First-principles data

formula; symmetry; system; functional; result; expt.
Pt2YSi; Pnma; -; r2SCAN; volume 17.4 Å³ per atom; -
YBiB2O6; R-3; -; r2SCAN; "calculated density 5.54 g cm⁻³; ΔE vs. competing phases 23 meV/atom; E_coh 6.24 eV atom⁻¹"; -
Ag2Sr2O5; Pna21; (011) surface; r²SCAN+U+rVV10; specific surface energy 0.92 J m-2; -
Bi2Sr5Te2Se6; P-3m1; -; r²SCAN+rVV10; magnetic moment per atom 0.00 μB/atom; -
AlGaSeS2; Cmc21; -; HSE06+D3; "theoretical minimum vertical gap between the valence and conduction bands 3.22 eV; calculated density 4.03 g cm⁻³; ΔE vs. competing phases 22 meV/atom"; -
CoMoTi4; P-3m1; -; r2SCAN; volume 15.3 Å³ per atom; -
Bi4Na2O7; C2/c; (11-1) surface; r2SCAN; specific surface energy 0.33 J m-2; -
SrZn2N2; P-3m1; -; r2SCAN; volume 13.4 Å³ per atom; -
Cu3SbTe4; I-42m; -; r2SCAN; volume 27.8 Å³ per atom; -
Sc2Ba2O5; Pbam; -; HSE06; theoretical energy gap 4.19 eV; -
NaCl-type scandium arsenide; -; -; r2SCAN; "calculated density 4.85 g cm⁻³; ΔE vs. competing phases -408 meV/atom; E_coh 5.04 eV atom⁻¹; density of states at the Fermi level 0.11 per eV per atom"; cohesive energy = 4.9 eV per atom (heats of formation)
Co15Mn2Y2; R-3m; -; r2SCAN; "largest atomic magnetic moment 3.49 μB; volume magnetization μ0M 1.50 T; absolute spin polarisation at the Fermi level 45 %; E(lowest non-FM order) − E(FM) 112 meV per magnetic atom"; -